Computed values

Calculations on Nb5Ir4Pt (P4/mmm, tetragonal) with r²SCAN yield a L* value of 80, an a* value of -2, a CIE 1976 b* coordinate of -2 and a C*_ab of 3.
With r²SCAN, we obtain for RhIrCuSn (F-43m, cubic) a L* value of 78, an a* value of -2, a CIE 1976 b* coordinate of 8 and a C*_ab of 8.